NO(ads) on RuAl(100) with Al termination was studied in rev-vdW-DF2, where its shortest bond from adsorbate N to surface Al equals 1.91 Å, its shortest bond from adsorbate N to surface Ru equals 2.31 Å, its shortest bond from adsorbate O to surface Al equals 1.95 Å and its N-O bond length within the adsorbate equals 1.57 Å.

N2(ads) on a-Al2O3, OH site density 7.2 /nm² (coverage 0.90 per nm², intact) was studied in r²SCAN+rVV10 (remark: one small patch, and a learned potential made the glass; the surface is metastable, as it has a lower form), where its shortest bond from adsorbate N to surface Al equals 2.39 Å and its largest change in N-N bond length on adsorption equals -0.001 Å.

Within rev-vdW-DF2, iPr-amd adsorbed on Al/Ni-terminated NiAl(110) (iPr-amd: N,N'-diisopropylacetamidinate) is found to have a shortest bond from adsorbate N to surface Al of 1.97 Å, a longest C-C bond length within the adsorbate of 1.53 Å and a longest C-N bond length within the adsorbate of 1.48 Å.

N(CH3)3(ads) on Al3Ta(110) with Al termination was studied in rev-vdW-DF2, where its shortest bond from adsorbate N to surface Al equals 2.19 Å and its C-N bond length within the adsorbate equals 1.48 Å.

NH2/Al3Sc(111) with mixed Al/Sc termination was studied in rev-vdW-DF2, where its shortest bond from adsorbate N to surface Al equals 1.96 Å, its shortest bond from adsorbate N to surface Sc equals 2.23 Å and its N-H bond length within the adsorbate equals 1.03 Å.